* Cu<sub>5</sub>Pt<sub>7</sub> [P3m1], constrained to the Cu<sub>5</sub>Co<sub>7</sub> lattice: BLYP near-Fermi-level density of states (DOS, window half-width ≈ 0.4 eV) 0.539 states/eV per atom